Computed values

Ru5Ir4 in I4/mmm was studied in SG4 (remark: doubtful: it includes the strain energy of another functional's geometry), where its heat of formation equals -0.01 eV/atom.